Calculated properties

- molybdenum thermal ALD on the Mo(111) surface by alternating MoF6 and Si2H6 pulses, doses: 10 Pa for 2 s then 100 Pa for 10 s, with 5 s purges: a mean-field microkinetic model on rev-vdW-DF2 (worse than guessing on published processes) (remark: this model missed its lab check; some by-products' volatility is assumed; whether it grows is reversed if a metal atom can join or leave the film with one halogen; saturation is unsure, as dense layers rebuild the surface; by-products leave only because the model's crowding weakens their binding; self-limited growth) net Mo growth per cycle (300 °C) 0.85 atoms/nm², net Mo growth per cycle (400 °C) 3.1 atoms/nm²
- plasma-free ALD of Mo3Si on the Si-terminated (110) face of Mo3Si with alternating Mo((CH3)3CN)2(N(CH3)2)2 and SiH3N(CH3)2 pulses, Mo((CH3)3CN)2(N(CH3)2)2 first, doses: 10 Pa for 2 s then 100 Pa for 10 s, with 5 s purges: a mean-field microkinetic model on rev-vdW-DF2 (worse than guessing on published processes) (remark: this model missed its lab check; growth from the precursor alone may be false; the model has no sink for the precursor's carbon, so any that stays limits growth; saturation is unsure, as dense layers rebuild the surface; unlimited, CVD-like growth from an endless supply of gas, off the film's composition, with solid C favoured; the amount may depend on the film's assumed reach; the precursor alone deposits more if its residues can form a compound; the cycles swing, perhaps falsely, and their mean is taken) net Mo growth per cycle (400 °C) 120 atoms/nm², net Si growth per cycle (400 °C) 230 atoms/nm²
- thermal ALD of MoSi2 on Si-terminated hexagonal MoSi2(10-11) from Mo((CH3)3CN)2(N(CH3)2)2, then SiH3CH3, doses: 10 Pa for 2 s then 100 Pa for 10 s, with 5 s purges: a mean-field microkinetic model on r²SCAN+rVV10//rev-vdW-DF2 (worse than guessing on published processes) (remark: this model missed its lab check; growth from the precursor alone may be false; the model has no sink for the precursor's carbon, so any that stays limits growth; saturation is unsure, as dense layers rebuild the surface; no growth of MoSi2, with solid C favoured; that may be false, as this functional puts deposition too far uphill; not yet steady) net Mo growth per cycle (300 °C) 0.00 atoms/nm², net Si growth per cycle (300 °C) 0.00 atoms/nm²